DFT results

r²SCAN+U predicts that Ba3Ti2VO9 (barium titanium vanadium oxide) (C2/m) has a volume of 12.7 Å³ per atom.
r2SCAN gives HfNb intermetallic (Imma) a volume of 20.1 Å³ per atom.
r²SCAN+U gives Mg30ZnTiO32 (magnesium zinc titanium oxide) (P4/mmm) a volume of 9.4 Å³ per atom.
r2SCAN gives Y2IrGe2 (C2/m) a volume of 20.7 Å³ per atom.
r2SCAN gives Nb4Mo3Rh intermetallic (Pmmm) a volume of 16.5 Å³ per atom.
r2SCAN gives Ca2YPd9 intermetallic (P4/mmm) a volume of 17.1 Å³ per atom.
r²SCAN+rVV10 predicts that C10H12I4N2Pb (P21/c) has a volume of 14.9 Å³ per atom.
r²SCAN+rVV10 gives Fr2SeBr6 (Fm-3m) a volume of 35.1 Å³ per atom.